{"formula": "4H-SiC", "case": "interstitial titanium (Ti_{i}), 4H polytype, charge +4, atom: Ti with 6 C at 1.97 to 2.44 Å and 6 Si at 2.33 to 2.48 Å, part of the defect", "xc": "r2SCAN ΔSCF", "remark": "such values missed their lab check, which had only other elements", "initial-state part of the Ti 2p shift (relative to Ti on Si's site at charge 0) [eV]": 2.09}